First-principles data

r2SCAN+rVV10 run on otherwise adsorbate-free Si(001)-(2×1) capped by one monolayer of Ge, reaction SiH2CH3* → SiH(CH3)* + H* (decomposition of an adsorbed fragment; the group's H moves to a surface Ge atom that is three or more bonds from its site, and its Si atom bonds to a surface Ge atom that is two bonds from its site) at the two atoms of one dimer (Ge-SiH2CH3 and Ge-H), surface supercell of 2.36 nm² (remark: a state with two lone dangling bonds may have a lower, spin-polarized form) finished: H-Ge bond length of the newly formed bond in the product = 1.54 Å, Si-Ge bond length of the newly formed bond in the product = 2.45 Å
r2SCAN+rVV10 run on Cl-terminated Ge(110), reaction GeH4(g) + Cl* → H* + GeH3Cl(g) (exchange with a surface group; the two bonds swap partners) at a surface Ge atom, surface supercell of 1.36 nm² (remark: includes the strain of a crowded layer) finished: H-Ge bond length of the newly formed bond in the product = 1.52 Å